According to revTPSS, ordered Si₀.₅Sn₀.₅ in No. 44 (+2.4% biaxial strain in the (001) plane, other dimensions held) has a computed VBM–CBM gap of 0.00 eV.

At the DFT (LDA) level, HfTi2V2N5 in R-3m (-0.8% uniaxial strain along [0001]) shows a computed VBM–CBM gap of 0.00 eV.